Crystal, Space group, Case, Functional, Remark, Result
Ni₅Fe, "Cmmm, no. 65", "(010) surface plane, 10.4 Å thick layer", r2SCAN, doubtful, spin polarization ratio near the Fermi energy -76.41 %
Mo5Si3, C2/c, "Zr substituting for Mo (6-fold site), 1 in 20", HSE06, -, ΔE_sub 0.16 eV